Formula, Method, Remark, Result
single Cs atom on suspended single-layer 1T-PtSe2 with one V_Se in the top face, rev-vdW-DF2 on r2SCAN+rVV10 geometries, not checked against measurements, "top-to-bottom penetration barrier (Eb) from the as-landed adsorbed state 5.05 eV; through-layer migration barrier for an atom landing on the lower face, relative to its landing site 4.56 eV"
Cd atom adsorbed on divacancy-defective free-standing graphene, RPBE on r2SCAN+rVV10 geometries, not checked against measurements; a trap on the path costs more to leave, penetration barrier through the sheet from the landing site 1.71 eV
one V atom on free-standing monolayer 1T-PtSe2 with one Se vacancy in the upper face, rev-vdW-DF2 on r2SCAN+rVV10 geometries, not checked against measurements; this method shows no barrier at that structure, "through-layer migration barrier for an atom landing on the lower face, relative to its landing site -0.12 eV"
Li (single atom) / free-standing pristine 1L InSe, r2SCAN+rVV10, not checked against measurements, penetration barrier through the sheet from the landing site 1.16 eV
one lithium atom on an unsupported 1H-WSe2 monolayer with two neighbouring columns of selenium removed, RPBE on r2SCAN+rVV10 geometries, not checked against measurements; assumes that the spin changes freely, penetration barrier through the sheet from the landing site 1.31 eV
one Al atom on free-standing monolayer 1T-HfSe2 with one Se vacancy in the upper face, RPBE on r2SCAN+rVV10 geometries, not checked against measurements; assumes that the spin changes freely, "top-to-bottom penetration barrier (Eb) from the as-landed adsorbed state 1.40 eV; through-layer migration barrier for an atom landing on the lower face, relative to its landing site 1.09 eV"
one titanium atom on an unsupported 1H-phase MoS2 monolayer with one sulfur vacancy on the upper side, RPBE on r2SCAN+rVV10 geometries, not checked against measurements; the top is a crossing of two electronic states; assumes that the spin changes freely, "top-to-bottom penetration barrier (Eb) from the as-landed adsorbed state 4.93 eV; through-layer migration barrier for an atom landing on the lower face, relative to its landing site 2.71 eV"
free-standing monolayer 1H-MoS2 with three empty S columns encircling one ring and one adsorbed Zn atom, rev-vdW-DF2 on r2SCAN+rVV10 geometries, not checked against measurements; leaving the opening costs more, penetration barrier through the sheet from the landing site 1.80 eV